Simulation summary

According to DFT-r2SCAN, Ba2Au3In4Ga [P-4m2, No. 115] ((100)-plane biaxial strain: -1.5%, cell clamped out of plane) has a mean NN distance of 2.909 Å, a minimum first-shell distance around In of 2.707 Å and a distance from indium to the furthest atom in its first coordination sphere of 2.803 Å.
At the DFT-r2SCAN level, Ca3Ga3Sn2VO14 [P321, No. 150] (in the Ca3Al3Sn2VO14 lattice) shows a mean NN distance of 1.928 Å and an avg. NN distance at the Ga site (4 neighbors) of 1.855 Å.